Computed values

## [B(HO2)(OH)3]⁻ in aqueous solution, tetrahedral, singlet, ligand bound by 1 O, protonated at O; ligand, in any protonation state: peroxide
ωB97M-V/SMD//B3LYP-D4 with no outer waters results
partial charge on B from IAO population analysis: 0.90 e
IAO charge on the HO2 ligand: -0.55 e
IAO group charge averaged over the hydroxide ligands: -0.45 e
most positive IAO partial charge among the hydrogen atoms: 0.405 e

## [B(C3H3O4)(OH)2(H2O)] in water, tetrahedral, singlet, ligand bound by 1 carboxyl O, protonated at carboxyl O; ligand, in any protonation state: malonate
ωB97M-V/SMD//B3LYP-D4 with no outer waters results
partial charge on B from IAO population analysis: 0.94 e
intrinsic atomic orbital charge on the malonate ligand: -0.48 e
IAO group charge averaged over the hydroxide ligands: -0.38 e
IAO-derived charge of the aquo ligand: 0.31 e
most positive IAO partial charge among the hydrogen atoms: 0.454 e

## aqueous species B(O2)(OH)3²⁻, tetrahedral, singlet, ligand bound by 1 O; ligand, in any protonation state: peroxide
ωB97M-V/SMD//B3LYP-D4 with no outer waters results
partial charge on B from IAO population analysis: 0.89 e
IAO charge on the O2 ligand: -1.42 e
IAO group charge averaged over the hydroxide ligands: -0.49 e
most positive IAO partial charge among the hydrogen atoms: 0.383 e

## [BF3(OH)]⁻ in aqueous solution, tetrahedrally coordinated, S = 0 state
ωB97M-V/SMD//B3LYP-D4 with no outer waters results
partial charge on B from IAO population analysis: 1.08 e
average IAO charge per F ligand: -0.55 e
intrinsic atomic orbital (IAO) charge of the hydroxo ligand: -0.44 e
most positive IAO partial charge among the hydrogen atoms: 0.399 e